DFT results

PBEsol predicts that diffusion of the pair of substitutional Al and a vacancy on Ta sites along the (0001) twin boundary in WC-type TaN (remark: not checked against measurements; not relaxed in its magnetic state) has a segregation energy relative to the same defect in bulk TaN (negative = favourable) of -1.42 eV.